TiSi(101̄0) slab (P6₃/mmc, No. 194), film thickness 11.8 Å by DFT-PBE → density of states within about 0.2 eV of the Fermi level 0.563 states/eV per atom
VSiC2 (P3m1), (11-20) surface, 6.3 Å film by DFT-PBE → density of states within about 0.2 eV of the Fermi level 0.459 states/eV per atom
Ga₂Cu, thin (110)-oriented layer, thickness ~10 Å, Pt replacing the outermost Ga atoms by DFT (LDA) → density of states within about 0.2 eV of the Fermi level 0.472 states/eV per atom
ordered Ba₀.₅Sr₀.₅(010) slab (Cmmm, No. 65), film thickness 13.4 Å by DFT-PBE → density of states within about 0.2 eV of the Fermi level 1.197 states/eV per atom
C49 TiSi₂(001) slab, film thickness 8.9 Å by DFT-r2SCAN → density of states within about 0.2 eV of the Fermi level 0.309 states/eV per atom
CuAu₂ (C2/c, No. 15) by DFT-PBEsol → density of states within about 0.2 eV of the Fermi level 0.292 states/eV per atom
Co₃Pd(110) slab (Pmmm, No. 47), film thickness 6.2 Å by DFT-PBEsol → density of states within about 0.2 eV of the Fermi level 1.112 states/eV per atom, spin polarisation near the Fermi level -81.26 %, largest spin moment on one atom 1.865 μB
NbSi₂C₃(112̄0) slab (P3m1, No. 156), film thickness 9.4 Å by DFT-PBEsol → density of states within about 0.2 eV of the Fermi level 0.263 states/eV per atom
LiAg₃Pd₂H₄(010) slab (Amm2, No. 38), film thickness 9.2 Å by DFT-PBEsol → density of states within about 0.2 eV of the Fermi level 0.125 states/eV per atom
HfMoSi (Pnma), (001) surface, 8.1 Å film by DFT-PBEsol → density of states within about 0.2 eV of the Fermi level 0.618 states/eV per atom
orthorhombic NiGe(110) slab, film thickness 8.7 Å by DFT-PBE → density of states within about 0.2 eV of the Fermi level 0.416 states/eV per atom
cubic NbC(001) slab, film thickness 13.4 Å by DFT (LDA) → density of states within about 0.2 eV of the Fermi level 0.346 states/eV per atom